Simulation summary

Within DFT-LDA, polar orthorhombic HfO2 doped with 6.25% Al (cation-site basis) with both compensating (1.56%) and uncompensated (1.56%) vacancies on the O sites (unstressed, one Hf30Al2O62 special quasi-random structure, single-domain, long axis labelled 1, positive 3 along the polarization relative to the fluorite parent phase) (remark: not checked against measurements) is found to have a piezoelectric constant e33 of -1.26 C/m², a piezoelectric constant e31 of -1.08 C/m², a piezoelectric constant e32 of -1.17 C/m², a piezoelectric constant e15 of -0.17 C/m² and a piezoelectric constant e24 of 0.86 C/m².
Within rev-vdW-DF2//r2SCAN+rVV10, the etch step (*F)(*O)TiF3 → the surface without it + TiF4(g) (TiF4 leaving; once the site has reacted with 4 HF) on bare anatase TiO2(101) (1.16 nm² cell) (remark: not checked against measurements) is found to have a reaction energy (to the separated products) of 1.11 eV.